Calculations on ReW3O12 (space group Im-3m) with HSE06 yield a density of states within about 0.4 eV of the Fermi level of 0.118 states/eV per atom.
Calculations on Co3Mo3Pt2 (space group Pmm2) with r2SCAN yield a net moment of 0.5 μB/atom.